Within RPBE//rev-vdW-DF2, the reaction CO2* → CO* + O* on Rh(211) precovered with 7.5 O per nm² (1.07 nm² cell) (remark: the barrier may be too high, as the path starts above the reactants' lowest state; the layer rearranges into a higher form than its reference, and a lower one may exist; it binds differently on the clean surface) is found to have a ΔEa,app (covered − clean), with gas-phase reference states of 0.86 eV.

A complex of the aluminum vacancy and hafnium incorporated on the aluminum sublattice in sapphire (Al₂O₃) (charge +2, spin 2, about C1 symmetry, nucleus: Al with 6 O at 1.82 to 1.95 Å, 1.95 Å from the atom with the most spin, mean of 2 alike) was studied in r2SCAN on HSE06 geometries (remark: the ground state is unsure), where its ²⁷Al quadrupolar coupling constant equals -2.72 MHz and its Voronoi atomic spin population ρ equals -0.010 electrons.

An In atom (bonded to 5 O at 2.07 to 2.40 Å) in amorphous InZnO_x (In/Zn = 1/1) (pristine, quenched model 6) was studied in r²SCAN (remark: such values missed their lab check, which had only other elements; a learned potential made the glass), where its ¹¹⁵In NMR quadrupolar coupling parameter C_Q equals 325 MHz and its ηQ equals 0.38.

Within r2SCAN-D4//ωB97X-D3(BJ), gaseous BMe3(NHMe2) (name: (dimethylamine)trimethylboron) (remark: not checked against measurements) is found to have an IE_v of 9.01 eV and an adiabatic ionisation potential (AIP) of 7.94 eV.

the Σ9(221)[1-10] STGB in CsCl-type RuAl with Mn substituted for Ru (with 3.75 solute atoms per square nanometre) was studied in PBEsol + Landauer transport (remark: the same calculation in r2SCAN missed its lab check on pure metals' clean boundaries; what a magnetic solute adds depends strongly on the functional; may not be converged), where its solute contribution to the specific grain boundary resistance equals 0.396 fΩ m², its specific resistance equals 1.21 fΩ m², its mean electron reflectance equals 62.6 % and its area-normalized Landauer conductance equals 0.5154 ×10¹⁵ S/m².

The etch step *Zr + *OH + HCl(g) → *Zr-Cl + H2O(g) (HCl turning OH into H2O; once the site has reacted with 1 HCl) on clean monoclinic ZrO₂(001) surface (cell area 1.07 nm²) was studied in r2SCAN+rVV10 (remark: the reference surface relaxed to a lower form; the surface is metastable, as it has a lower form), where its pre-reaction highest occupied energy level of the slab with respect to vacuum equals -7.42 eV, its vacuum-referenced lowest unoccupied eigenvalue of the slab prior to the step equals -3.44 eV, its vacuum-referenced energy of the slab's highest occupied state after reaction and desorption of any volatile product equals -7.97 eV and its lowest unoccupied energy level of the slab relative to vacuum after the reaction step and removal of any gaseous product equals -3.98 eV.

Zn diffusion along the coincidence interface of Cu(111) with C-terminated 3C-SiC(-1-1-1) (matched at 13:9 surface cells, rotated by 13.9°, SiC strained by -1.4% and -1.4%) was studied in GGA-PBEsol (remark: the same calculation in r2SCAN missed its lab check; an idealized interface), where its Zn–V pair migration energy along [-101] (Cu sites) equals 0.70 eV and its Zn–V pair migration energy along [1-21] (Cu sites) equals 0.70 eV.

Within DD-r2SCAN, a complex of carbon incorporated on the oxygen sublattice and arsenic incorporated on the silicon sublattice in alpha-quartz SiO₂ (most stable geometry for each charge state) (remark: the supercell may bias an open shell's anisotropy; not checked against measurements) is found to have a lowest principal value of the force dipole tensor at defect charge q = 0 (positive when it dilates the crystal) of -5.3 eV, an intermediate eigenvalue of the elastic dipole tensor in charge state 0 (positive for lattice expansion) of 7.6 eV and a maximum eigenvalue of the elastic dipole tensor Pij for q = 0 (positive = expansive) of 15.3 eV.

Within r²SCAN, the hcp Ru (11-24)[1-100] symmetrical tilt grain boundary containing F (substitutional solute on the Ru site, 3.1 atoms nm⁻²) is found to have a closest F-Ru approach of 2.05 Å, a Q_Bader of solute F of -0.71 e and a solute-induced expansion normal to the boundary (relative to the clean boundary) of -0.13 Å.

Within GGA-PBEsol, wurtzite Al₀.₆₇Sc₀.₃₃N with 8.33% Zn and 8.33% Hf on the cation sublattice (fully relaxed, one Al₂₄Sc₁₆Hf₄Zn₄N₄₈ SQS, uniform switching through the layered hexagonal (P6_3/mmc) structure) (remark: not checked against measurements) is found to have a ferroelectric switching energy barrier of 20.8 meV per formula unit, an energy of the switched state relative to the initial state, with the dopant sites unchanged of 5.7 meV per formula unit and a half of the polarisation reversal 2P_s along the c-axis of 88.5 μC/cm2.

Within DD-PBE0 on HSE06 geometries, interstitial Rh in β-Si3N4 (P63/m) (charge 0, spin 1/2, about C1 symmetry, nucleus: N with 3 Si at 1.74 to 1.76 Å and 1 Rh at 2.43 Å, 2.43 Å from the atom with the most spin) is found to have an isotropic part of the nitrogen-14 hyperfine tensor of 3.07 MHz, a nitrogen-14 anisotropic hyperfine parameter (A∥ − a)/2 of 1.12 MHz, a ¹⁴N NQCC of -1.59 MHz and a Voronoi atomic spin population ρ of 0.014 electrons.

An O atom (bonded to 1 In, 2 Ga and 1 Zn; 3.85 Å from the defect) at interstitial H (charge -1; as H on metal; nearest metals In at 1.8 Å, Ga at 1.9 Å, Ga at 2.7 Å, Ga at 3.2 Å and In at 3.2 Å) in amorphous 2:1:1 indium-gallium-zinc oxide was studied in r²SCAN (remark: such values missed their lab check; a learned potential made the glass; the structure isn't a minimum in HSE06; usually not the lowest form at this charge; includes a lasting rearrangement of the glass), where its NQCC C_Q for ¹⁷O equals 3.51 MHz and its ηQ equals 0.76.